Computed values

Task: estimate the DFT-r2SCAN result for P substituting for Te (site 1 of 6) in a sheet of Sc2BiSbTe6 (1 in 12).
Answer: largest local spin magnetic moment μ_spin 0.302 Bohr magnetons

Task: estimate the HSE03 result for a Ni2Ge3O8(110) slab [C2/m] (9.8 Å film).
Answer: largest local spin magnetic moment μ_spin 1.741 Bohr magnetons

Task: estimate the HSE06+D3(BJ) result for Cr substituting for Te (site 3 of 3) in alpha-As2Te3 [C2/m] (1 in 18).
Answer: largest local spin magnetic moment μ_spin 3.557 Bohr magnetons

Q: What does r2SCAN+rVV10 give for the (11-20) surface of Tl2MnSnCl6 [R-3] (14.8 Å film) (remark: not the ground state; doubtful: the result may have an error that comes from the set-up or the analysis)?
A: The largest local spin magnetic moment μ_spin is 4.501 Bohr magnetons.

Task: estimate the DFT-PBEsol result for P on the O site (P_{O}) in BaLu2O4 [I4_1/amd] (1 in 16) (remark: doubtful: two programs disagree under PBEsol).
Answer: largest local spin magnetic moment μ_spin 0.530 Bohr magnetons

Task: estimate the DFT-HSE06 result for a clinopyroxene manganese metagermanate(001) slab (5.2 Å film) (remark: not the ground state; doubtful: two programs disagree under PBEsol).
Answer: largest local spin magnetic moment μ_spin 4.217 Bohr magnetons

Q: What does DFT-r2SCAN give for a neutral Cd vacancy (V_{Cd}) in Rb2CaCdF6 [Fm-3m] (40-atom cell)?
A: The largest local spin magnetic moment μ_spin is 0.159 Bohr magnetons.

Task: estimate the HSE12s result for a RbCrVCl6(11-20) slab [P312] (6.2 Å film).
Answer: largest local spin magnetic moment μ_spin 3.546 Bohr magnetons

Q: What does HSE03 give for a (110) thin film of MgMnAu2 (about 9 Å thick, with Zn for the outermost Mg)?
A: The largest local spin magnetic moment μ_spin is 4.621 Bohr magnetons.

Q: What does DFT-r2SCAN give for β2-Na2UF6?
A: The largest local spin magnetic moment μ_spin is 1.945 Bohr magnetons.

Task: estimate the HSEsol result for the (110) surface plane of PuTe (plutonium monotelluride) [Fm-3m] (8.7 Å film).
Answer: largest local spin magnetic moment μ_spin 5.523 Bohr magnetons

Q: What does HISS give for LiOsF6 [R-3]?
A: The largest local spin magnetic moment μ_spin is 1.791 Bohr magnetons.